HSE06 gives orthorhombic Mg₂AsN₃ in Imm2, No. 44 a calculated band-gap energy of 2.5 eV.
HSE06 predicts that monoclinic Ag₂In₂GeSe₆ in Cc, No. 9 has an E_form of -0.5 eV/atom.